With r2SCAN + T-matrix and Boltzmann transport, we obtain for a bromine-for-oxygen substitution (BrO) in corundum (Al2O3) (+1 charge state, excluding phonon scattering by free carriers, isotropic average) (remark: this method missed its lab check on dopants that give free carriers; the defect's scattering is probably a little low) a lattice thermal conductivity at 300 K (1e17 defects/cm³) of 39.5 W/(m K), a lattice thermal conductivity at 300 K (1e18 defects/cm³) of 39.3 W/(m K), a lattice thermal conductivity at 300 K (1e19 defects/cm³) of 37.7 W/(m K), a lattice thermal conductivity at 300 K (1e20 defects/cm³) of 28.7 W/(m K) and a lattice thermal conductivity at 300 K (1e21 defects/cm³) of 14.3 W/(m K). With HSE06 (partly with r2SCAN force constants) + T-matrix and Boltzmann transport, we obtain for nickel at an interstitial site (Ni_i) in cubic diamond (C) (charge state q = 0) (remark: the same calculation in r2SCAN missed its lab check; from a small supercell, whose images affect the defect strongly; rough, as an atom is too loosely held to be harmonic) a lattice thermal conductivity at 300 K (1e17 defects/cm³) of 2580 W/(m K), a lattice thermal conductivity at 300 K (1e18 defects/cm³) of 2370 W/(m K), a lattice thermal conductivity at 300 K (1e19 defects/cm³) of 1500 W/(m K) and a lattice thermal conductivity at 300 K (1e20 defects/cm³) of 423 W/(m K). Calculations on a vanadium-for-carbon substitution in 4H-CSi (space group P63mc, hexagonal) (4H, C(k) site, q = +3, off-center V (vacancy-interstitial-like), no phonon-carrier scattering, n_def = 1×10²⁰ cm⁻³, orientational average) with r2SCAN + T-matrix and Boltzmann transport (remark: this method missed its lab check on dopants that give free carriers; the defect's scattering is probably a little low) yield a lattice thermal conductivity at 300 K (free paths limited by boundaries to 20 nm) of 20.4 W/(m K), a lattice thermal conductivity at 300 K (free paths limited by boundaries to 100 nm) of 37.1 W/(m K) and a lattice thermal conductivity at 300 K (free paths limited by boundaries to 1000 nm) of 62.3 W/(m K). Calculations on a tin-for-indium substitution (SnIn) in GaInO4Zn (space group R3m, rhombohedral) (ordered host, defect charge +1, defect density 1E20/cm³, carrier scattering of phonons omitted, direction-averaged) with r2SCAN + T-matrix and Boltzmann transport (remark: this method missed its lab check on dopants that give free carriers; the defect's scattering is probably a little low; the real, disordered material conducts heat much less well) yield a lattice thermal conductivity at 300 K (with only the defect's force-constant change) of 24.1 W/(m K). With PBEsol (partly with r2SCAN force constants) + T-matrix and Boltzmann transport, we obtain for O on N's site in wurtzite AlN (space group P63mc) (charge +1, no free-carrier scattering, 1e20 defects/cm³, averaged over directions) (remark: the same calculation in r2SCAN missed its lab check on dopants that give free carriers; the defect's scattering is probably a little low) a lattice thermal conductivity at 300 K (free paths limited by boundaries to 20 nm) of 33.0 W/(m K), a lattice thermal conductivity at 300 K (free paths limited by boundaries to 100 nm) of 85.4 W/(m K) and a lattice thermal conductivity at 300 K (free paths limited by boundaries to 1000 nm) of 180 W/(m K). With r2SCAN + T-matrix and Boltzmann transport, we obtain for an antimony-for-gallium substitution (SbGa) in GaP (charge state q = 0) (remark: this method missed its lab check; its structure depends on the supercell's size) a lattice thermal conductivity at 300 K (1e17 defects/cm³) of 101 W/(m K), a lattice thermal conductivity at 300 K (1e18 defects/cm³) of 86.6 W/(m K), a lattice thermal conductivity at 300 K (1e19 defects/cm³) of 53.3 W/(m K) and a lattice thermal conductivity at 300 K (1e20 defects/cm³) of 23.3 W/(m K). Calculations on a tungsten-for-boron substitution (WB) in zinc-blende BP (space group F-43m, cubic) ([defect] = 1×10²⁰ cm⁻³, q = -1, ignoring scattering from mobile carriers) with HSE06 (partly with r2SCAN force constants) + T-matrix and Boltzmann transport (remark: the same calculation in r2SCAN missed its lab check on dopants that give free carriers; from a small supercell, whose images affect the defect strongly) yield a lattice thermal conductivity at 300 K (free paths limited by boundaries to 20 nm) of 25.7 W/(m K), a lattice thermal conductivity at 300 K (free paths limited by boundaries to 100 nm) of 53.2 W/(m K) and a lattice thermal conductivity at 300 K (free paths limited by boundaries to 1000 nm) of 78.9 W/(m K). Calculations on a barium-for-gallium substitution (BaGa) in GaN (direction-averaged, q = -1, n_def = 1e20 cm⁻³, carrier-phonon scattering not included) with r2SCAN + T-matrix and Boltzmann transport (remark: this method missed its lab check on dopants that give free carriers) yield a lattice thermal conductivity at 300 K (with only the defect's mass change) of 146 W/(m K). Calculations on hydrogen at an interstitial site (H_i) in corundum-type Ga2O3 (direction-averaged, q = +1, n_def = 1e20 cm⁻³, carrier-phonon scattering not included) with r2SCAN + T-matrix and Boltzmann transport (remark: this method missed its lab check on dopants that give free carriers; the defect's scattering is probably a little low) yield a lattice thermal conductivity at 300 K (free paths limited by boundaries to 20 nm) of 5.67 W/(m K), a lattice thermal conductivity at 300 K (free paths limited by boundaries to 100 nm) of 8.71 W/(m K) and a lattice thermal conductivity at 300 K (free paths limited by boundaries to 1000 nm) of 12.8 W/(m K). With PBEsol (partly with r2SCAN force constants) + T-matrix and Boltzmann transport, we obtain for nickel at an interstitial site (Ni_i) in Si (defect conc. 1E20/cm³, charge 0) (remark: the same calculation in r2SCAN missed its lab check; rough, as an atom is too loosely held to be harmonic) a lattice thermal conductivity at 300 K (free paths limited by boundaries to 20 nm) of 11.9 W/(m K), a lattice thermal conductivity at 300 K (free paths limited by boundaries to 100 nm) of 21.6 W/(m K) and a lattice thermal conductivity at 300 K (free paths limited by boundaries to 1000 nm) of 32.9 W/(m K). With r2SCAN + T-matrix and Boltzmann transport, we obtain for a carbon-for-gallium substitution (CGa) in GaSb ([defect] = 1×10²⁰ cm⁻³, q = +1, ignoring scattering from mobile carriers) (remark: this method missed its lab check on dopants that give free carriers) a lattice thermal conductivity at 300 K (with only the defect's mass change) of 31.4 W/(m K).